Computed values

Crystal  System  Method  Remark  Bond length averaged over surface fluorine atoms attached to 1 cation [Å]  Mean QTAIM charge of surface fluorine bonded to 1 cation [e]  ⟨dM–N⟩ for surface μ_5-N [Å]  Average Bader charge of 5-fold coordinated surface N [e]  Mean surface M–(μ_5-NH) distance [Å]  Average net charge from Bader analysis of surface NH attached to 5 metal centers [e]
free-standing rock-salt (Fm-3m) AlN(100) slab with 8 cation layers  2×2 in-plane cell, uptake of 2 HF per face per 32 Å²  r²SCAN+rVV10  not checked against measurements; it may have no barrier to the lower form; only metastable  1.70  -0.85  1.96  -2.42  2.10  -1.66